Simulation summary

Formula; Space group; Case; Functional; Remark; Result
orthorhombic In2GaZnAu4Ba2; C222, no. 21; (001) biaxial strain, ε = -1%; r2SCAN meta-GGA; -; "longest distance from Ga to its first shell of neighbours 2.726 Å; strain normal to the (001) plane 1.579 %"
Cs2CaI2Cl2; I4/mmm; -; HSE06 hybrid DFT; -; hole mass (harmonic mean over directions) 1.198 m_e
monoclinic BaTeF6; C2/m, no. 12; -; SevenNet-l3i5 (machine-learned potential); without LO-TO splitting; highest zone-center phonon frequency 502 cm⁻¹
monoclinic Mg6SSe2Te3; Pm, no. 6; (100) biaxial strain, ε = -1.2%; r2SCAN meta-GGA; -; "lowest optical phonon at the zone centre (negative if imaginary) 39.81 cm⁻¹; mean electronic relative permittivity 4.636; long-wavelength refractive index (mean over directions) 2.153"